Computed values

[r²SCAN on HSE06 geometries] 4H-SiC, complex of a carbon vacancy defect and a titanium-for-silicon substitution (v_{C}–Ti_{Si}), 4H polytype, charge +1, spin 1/2, on the hexagonal site of C and the quasi-cubic site of Si, about Cs symmetry, nucleus: Ti with 3 C at 2.00 to 2.13 Å, part of the defect and with the most spin: integrated spin magnetization in the atom's Voronoi volume = 0.402 electrons
[HSE06 on r²SCAN geometries] GaAs in F-43m, As on Ga's site at the As core of the 90° Shockley partial, Burgers vector 1/6⟨112⟩, line along ⟨110⟩, glide plane (111), core structure: glide set, with the double-period reconstruction, one defect per 16.0 Å of line (remark: the same calculation in r2SCAN missed its lab check in Si; includes the potential of a charged line, which depends on the cell): E_b to the dislocation (E_b > 0 attractive), E_F − E_VBM = 0.25 eV = 0.35 eV, E_b to the dislocation (E_b > 0 attractive), E_F − E_VBM = 1.11 eV = 2.20 eV
[RPBE//rev-vdW-DF2] CCHCHC(C)O adsorbed on the Ir (211) facet (remark: the same calculation in rev-vdW-DF2 missed its lab check): E_form (ref. CH₄(g), H₂O(g), H₂(g)) = 7.23 eV
[r²SCAN+rVV10] Si dangling bond (backed by two O and one Ge) near the interface of SiO2 on Ge(001), 1.1 Å into the amorphous SiO2 from interface 2, total charge 0, reaction: Si• + H2O → Si-OH + H (remark: one path at one site in one model; the released atom ends up bonded, not free; more than one step, with one saddle converged; not checked against measurements): barrier height for the reverse reaction = 0.87 eV
[LAK on r²SCAN geometries] amorphous InGaZnO₄ with a low mass density of 5.53 g cm⁻³, O atom (bonded to 3 In and 1 Zn; 2.83 Å from the defect) at interstitial H (charge -1; as H on metal; nearest metals In at 1.9 Å, In at 2.3 Å, Ga at 3.2 Å, In at 3.2 Å and In at 3.3 Å) (remark: such values missed their lab check; a learned potential made the glass; usually not the lowest form at this charge): ¹⁷O C_Q = 1.69 MHz
[HSE06 on r²SCAN geometries] amorphous In-Ga-Zn oxide (In:Ga:Zn = 2:3:1), In atom (neighbours O at 2.13, 2.16, 2.16 and 2.25 Å; nearest metal In at 3.29 Å; 2.28 Å from the defect) with the most spin in its sphere at an O vacancy (charge +1; the missing O was bonded to 2 In and 1 Ga; nearest metals In at 2.3 Å, In at 2.4 Å, Ga at 2.9 Å, In at 3.0 Å and Zn at 3.4 Å) (remark: not checked against measurements; a learned potential made the glass; it may ionize in a larger cell; this method's Ga and In couplings were 30 to 70% too small in two measured radicals; the isotropic part lacks core polarization; this form is never the stable one in HSE06): isotropic ¹¹⁵In HFCC = 6373 MHz, ¹¹⁵In A-tensor principal value (smallest by absolute value) = 6311 MHz, middle eigenvalue of the In-115 hyperfine matrix (ordered by magnitude) = 6319 MHz, principal ¹¹⁵In hyperfine coupling constant of greatest magnitude = 6487 MHz
[r²SCAN+rVV10//rev-vdW-DF2] the reaction cyclo[C(CH2CH3)CH2CH2CHCH]* → EtCpH* + H* on Ru(10-11), EtCpH: 1-ethylcyclopentadiene (remark: not checked against measurements): Δ_rE for separately adsorbed species = -0.74 eV
[r²SCAN-D4//ωB97X-D3(BJ)] gas-phase dissociative ionization e⁻ + Ru(EtCp) → Ru⁺ + EtCp + 2 e⁻ (remark: not checked against measurements; an atom's spin-orbit lowering may be too small): thermochemical threshold E_th(0 K) = 10.60 eV
[r²SCAN+rVV10] 180° domain wall on the (10-10) plane in wurtzite ZnSe, IDB* zigzag inversion domain boundary, +3% biaxial strain perpendicular to the c axis: average zinc bond length within a domain = 2.479 angstrom, mean Zn bond length at the domain wall = 2.480 angstrom, Zn mean bond length (moving domain wall, transition state) = 2.464 angstrom
[PBE0-D3(BJ)/SMD//B3LYP-D4 with no outer waters] aqueous conversion of [Ni(C3H4N2)(OH)(H2O)4]⁺ (octahedral, triplet, ligand bound by 1 ring N, protonated at ring N) to [Ni(C3H4N2)(OH)(H2O)3]⁺ (square pyramidal, triplet, ligand bound by 1 ring N, protonated at ring N), balanced by liquid water; ligand, in any protonation state: pyrazole (remark: not checked against measurements): change in standard Gibbs free energy at 25 °C = 14.6 kJ/mol
[hybrid DFT (HSE06)] wurtzite GaN in P63mc, vacancy of Ga next to a vacancy of N, charge -1, spin 1/2, about C1 symmetry, nucleus: Ga with 4 N at 1.92 to 1.96 Å, 1.92 Å from the atom with the most spin, the higher in isotropic coupling's size of 2 such (remark: the isotropic part lacks core polarization): gallium-69 hyperfine parameter along the principal axis of weakest coupling = -99.2 MHz, intermediate-magnitude principal value of the ⁶⁹Ga hyperfine tensor = -102 MHz, largest-magnitude principal value of the ⁶⁹Ga hyperfine tensor = -103 MHz
[optB88-vdW//rev-vdW-DF2] H transfer to the surface, SiHOC(CH₃)(CHC(CH₃)(O))* → SiOC(CH₃)(CHC(CH₃)(O))* + H*, on Si-terminated NiSi₂(111) (remark: the same calculation in rev-vdW-DF2 missed its lab check): energy barrier for the surface reaction from the adsorbed initial state = 0.67 eV
[r²SCAN+SOC + Boltzmann transport] Pd₂In₃ in P-3m1 (remark: the same calculation in r2SCAN missed its lab check): a-axis phonon-limited resistivity at 295 K = 7.81 μΩ cm, phonon-limited electrical resistivity along c at 295 K = 12.0 μΩ cm, phonon-limited electrical resistivity at 295 K, averaged over directions = 8.84 μΩ cm
[transition-state theory on r²SCAN+rVV10] amorphous TiO₂ with 4.1 OH/nm², reaction Ru(tmm)(CO)3 → Ru(tmm)(CO)2* + CO (Ru(tmm)(CO)3 = tricarbonyl(trimethylenemethane)ruthenium) at a full inhibitor layer of 3-hexyne (bound by hexyne + H* → C6H11*; 2.7 per nm²), less one molecule per cell,, cell footprint 1.46 nm², gas pressure set to 10 Pa (remark: not checked against measurements; an unconfirmed saddle; one patch of a glass that a learned potential made; with estimated vibrations): log10(ν / s⁻¹) of the reaction out of the adsorbed state at 250 °C = 12.7, log10 of the rate constant from the adsorbed state in s⁻¹ at 250 °C = -2.8
[HSE06 on r²SCAN geometries] amorphous In-Ga-Zn oxide (In:Ga:Zn = 3:1:2), In atom (neighbours O at 2.07, 2.13, 2.17, 2.17, 2.46 and 2.61 Å; nearest metal In at 3.27 Å; 4.53 Å from the defect) at interstitial H (charge 0; as H on metal; nearest metals Zn at 1.7 Å, Zn at 1.8 Å, Zn at 3.0 Å, In at 3.6 Å and In at 3.7 Å) (remark: a learned potential made the glass; the structure isn't a minimum in HSE06; this form is never the stable one in HSE06): s-like net spin within the atom's PAW radius = -0.002 electrons, p-orbital spin population in the atom's PAW sphere = 0.000 electrons, spin-up minus spin-down d occupation in the atom's PAW sphere = 0.001 electrons
[r²SCAN+rVV10] M-phase (P21/c) Hf₀.₅Zr₀.₅O₂ (110) film with 8 layers of metal ions and vacuum on both sides, Hf/Zr alternating plane by plane, ε_xx = ε_yy = -3%, unpassivated (remark: not checked against measurements): surface energy γ (mean of both faces, relative to the equally strained crystal) = 2.0 J/m2, energy with respect to strain-free monoclinic bulk (P21/c) = 626.5 meV per cation, bulk energy difference ΔE (equally strained parent crystal minus unstrained monoclinic P21/c) = 68.7 meV per cation, size of the vacuum-level shift from one face to the other = 0.06 eV